Calculated properties

compound  system  method  remark  result
insertion reaction BBr3 + SiH2 → BBr2SiH2Br in the gas phase  -  PBE0-D3(BJ)//ωB97X-D3(BJ)  -  reaction enthalpy at 298 K -255.4 kJ/mol
amorphous oxide of In and Zn in the atomic ratio 1:3  Zn atom (bonded to 4 O; 2.35 Å from the defect) at interstitial H (charge -1; as a hydroxyl; nearest metals Zn at 2.4 Å, In at 2.5 Å, Zn at 2.6 Å, In at 2.6 Å and Zn at 2.8 Å)  LAK on r2SCAN geometries  such values missed their lab check; a learned potential made the glass; metals trap two of the electrons, and in HSE06 such forms are almost never as stable as charge +1; includes a lasting rearrangement of the glass  quadrupole coupling C_Q of ⁶⁷Zn -17.5 MHz
Si at the Σ5 symmetric tilt grain boundary with [001] tilt axis and (210) GB plane in bcc W  one solute atom per 0.90 nm²  PBEsol  only its sign in r2SCAN was checked against measurements  Rice-Wang change in the work of separation per solute atom (negative if embrittling) (solute at its most stable site on either fracture surface) -0.62 eV
H2* → 2 H* on acac-precovered Ru(0001) (2.5 acac/nm²)  1.59 nm² cell, acac: acetylacetonate  r2SCAN+rVV10//rev-vdW-DF2  not checked against measurements  reaction energy (each species adsorbed separately) -0.73 eV
α-cristobalite SiO2(101) surface with 4.9 single silanol groups per nm²  band of the Si-O stretch of OH bonded to Si (mixed with the motion of the slab's own bonds; the higher in wavenumber of 2 such; one mode per cell) at the reacting site before the step O-Hf(C5H5)(NMe2)2* → O-HfH(C5H5)(NMe2)* + MeN=CH2 (earlier: HfCp(NMe2)3 binds at O-H and loses NMe2 as HNMe2), 1.6 nm² cell  PBEsol  such values missed their lab check in r2SCAN+rVV10  harmonic wavenumber 981 cm-1
gas-phase reaction AlPhCl2 → AlCl2 + Ph  -  PBE0-D3(BJ)  -  Al-C distance to the leaving ligand in the reactant 1.918 Å; total Wiberg-Mayer bond order to the leaving ligand 0.82; relaxed force constant of the bond that breaks 267 N/m; Bader charge on the leaving ligand in the reactant -0.71 e; electronic dissociation energy to unrelaxed fragments 399 kJ/mol
the aqueous cleavage of the Si-O bond of Si(SiH3)3-OH (a cluster model of silicon) by F⁻  3 further explicit waters, etchant at 1 mol/L, associative path  r2SCAN-D4/SMD//B3LYP-D4  this method missed its lab check  Gibbs energy barrier at 25 °C (largest rise from the reactants or any minimum reached first) 72.3 kJ/mol; log10 of the Eyring rate per bond in s⁻¹ (25 °C, 1 mol/L of etchant) 0.1
cluster of 6 Ni atoms on the bare MgO(100) surface  unreacted with the surface  rev-vdW-DF2  the same calculation in r2SCAN+rVV10 missed its lab check; the flat form isn't level  energy of the heaped or upright form less the flat-lying form -1.47 eV
gas-phase dissociation BH2(NMe2) → BH(NMe2) + H  -  B2GP-PLYP-D3(BJ)//ωB97X-D3(BJ)  not checked against measurements  bond dissociation energy at 0 K 4.46 eV
B at the Σ19 (116)[1-10] symmetric tilt grain boundary in bcc Mo  one solute atom per 0.61 nm²  RPBE  only its sign in r2SCAN was checked against measurements  Rice-Wang change in the work of separation per solute atom (negative if embrittling) (solute at its most stable site on either fracture surface) 0.35 eV
SnSe2 bilayer with antiparallel layers shifting laterally from AbC AcB to AbC BaC stacking order  under a vertical pressure of 8 GPa, sites lettered from the bottom, anions in capitals  r2SCAN+rVV10  not checked against measurements  lattice constant (fixed at the lone layer's) 3.816 Å; change in the electrostatic potential step (vacuum above minus below) -160.4 mV; switchable 2D polarization (half the magnitude of the change in the vertical dipole per area) 0.710 pC/m; sliding barrier 97.56 meV per unit cell; sliding barrier per area 7.737 meV/Å²; peak interlayer shear stress 1744 MPa
Si(001)-2x1:Cl containing one C atom in the subsurface position right below the reaction site  reaction SiH4(g) + Cl* → H* + SiH3Cl(g) (exchange with a surface group; the two bonds swap partners) at a surface Si atom, 2.36 nm² cell  rev-vdW-DF2//r2SCAN+rVV10  not checked against measurements  adsorption energy before reaction (negative if bound) -0.14 eV; reaction energy (from the separated reactants to the separated products) -0.03 eV; reaction energy (from the separated reactants to the adsorbed products, before desorption) -0.26 eV; desorption energy of the gaseous product 0.23 eV
SiCl4 on F/H-terminated AlN(10-10) (one F atop every surface Al, one H atop every surface N)  coverage 1.08 per nm², intact  r2SCAN+rVV10  -  net Bader charge on the adsorbate 0.03 e; vacuum level shift on adsorption -0.31 eV
N dangling bond bonded to three Ga, close to the interface of Si3N4 on polar GaN faces  1.0 Å into the GaN from interface 2, the N face, (000-1), of GaN against Si3N4, total charge +1, reaction: N-H + H on an anion → bare N + H2  HISS  one path at one site in one model; the bonds that change differ from those named; the end was held apart, and is no minimum; the H2 is bound to the site; a doubtful saddle; no saddle lies above both ends; more than one step, with one saddle converged; a lower spin state wasn't relaxed; not checked against measurements  reverse barrier 0.00 eV
hydroxylated monoclinic HfO2(001), with 7.6 bridging OH per nm², after replacing 5.7 OH per nm² by Cl  removal of one surface atom as HfCl4(g), 1.05 nm² cell  r2SCAN+rVV10  not checked against measurements; an upper bound  removal energy (at the easiest site found, with any ligands taken from the surface) 4.17 eV
aqueous oxidation of the Si-C bond of Si(OH)3-CH3 (a cluster model of a low-k organosilicate) by H2O2 with F⁻  3 further explicit waters, etchant at 1 mol/L, its parts already together, multistep oxidation  ωB97M-V/SMD//B3LYP-D4  this method missed its lab check; probably too high, as this functional overestimates saddles with a long O-O bond  Gibbs energy barrier at 25 °C (largest rise from the reactants or any minimum reached first) 166.7 kJ/mol; log10 of the Eyring rate per bond in s⁻¹ (25 °C, 1 mol/L of preassociated etchant) -16.4